MgSn2S3 (Immm, No. 71) was studied in PBEsol, where its volume per atom equals 22 Å³/atom.

TiRuCu4 (F-43m, No. 216) was studied in PBEsol, where its intrinsic resistivity at 300 K equals 72 μΩ cm.

Within PBEsol, SrMgSi4 (P6/mmm, No. 191) is found to have a DOS near EF (about ±0.2 eV) of 0.463 states/eV per atom, a Drude plasma energy ħω_p averaged over directions of 6.504 eV, an in-plane Drude plasma frequency of 7.308 eV, an ωp ∥ c of 4.485 eV, a direction-averaged ρλ of 10.27 10⁻¹⁶ Ω m² and a product of resistivity and electron mean free path in the ab plane of 8.400 10⁻¹⁶ Ω m².

Within r²SCAN+D3(BJ)-ATM, Ba2CdAl2O6 (C2/m, No. 12) (remark: without LO-TO splitting) is found to have a highest Γ-point phonon frequency of 930 1/cm.